We ran r2SCAN meta-GGA on F at the coherent interface of W(001) with TiN(001) (one solute atom per 0.80 nm², matched at 1:1 surface cells, rotated by 0°, TiN strained by 5.9% and 5.9%) (remark: not checked against measurements; an idealized interface, with no sites tried inside the TiN; a lower, rearranged form isn't counted; the host has moments that may be an artifact) and found that its free-surface segregation energy, solute on the TiN fracture surface, referenced to a substitutional site in bulk tungsten (negative if bound) is -6.95 eV.